| Formula | System | Theory | Remark | log10 k_fwd (k_fwd in s⁻¹, adsorbed reactant) at 250 °C |
|---|---|---|---|---|
| amorphous SiO2 with a methylated surface, used as a model of SiOCH, having 2.8 Si-CH3 and 1.4 OH per square nanometer | reaction C-H* + RuO4 → C-(RuO4·H)* at a full inhibitor layer of butyltrihydroxysilane (bound by Si(nBu)(OH)3 → SiC4H11O3* + H*; 2.8 per nm²), at a gas pressure of 10 Pa, in a 1.45 nm² simulation cell | transition-state theory on ωB97M-V//r²SCAN+rVV10 | not checked against measurements; an unconfirmed saddle; one patch of a glass that a learned potential made; the slab may have a lower form; with estimated vibrations | -1.8 |